{"formula": "Si(100)-(2×1), with one F on each dimer atom", "case": "etch step (*Si)CF3 + HF(g) → *SiF + CHF3(g) (HF breaking the last C-Si back bond; once the site has reacted with 2 F2; C in place of the reacting Si atom), 1.18 nm² cell", "xc": "r2SCAN+rVV10", "remark": "its k-points omit Γ, so the gap may be too wide; may include the relief of strain in an etched pit", "calculated E_LUMO − E_HOMO of the reacted thin slab (surface states counted, any gas product removed) [eV]": 1.56}
{"formula": "amorphous SiO2 with 1.4 × 10¹⁴ free OH groups/cm²", "case": "etch step (*O)3Si(OH) + HF(g) + HF(g) → (*O)3SiF + HF(g) + H2O(g) (HF replacing OH, with a second HF as the proton's relay), initial coordination shell of the reacting Si: 4 O at 1.62, 1.64, 1.64 and 1.66 Å, scissile bond 1.62 Å, supercell area 1.45 nm²", "xc": "HSE06-D3(BJ)//r2SCAN+rVV10", "remark": "one patch of a glass that a learned potential made; one site of one small amorphous model; the surface is metastable, as it has a lower form", "calculated band gap of the thin slab before the reaction step, including surface states [eV]": 6.89, "E_HOMO − E_vac of the slab before reaction [eV]": -8.95, "position of the slab's lowest empty level prior to reaction, with the vacuum level set to zero [eV]": -2.05}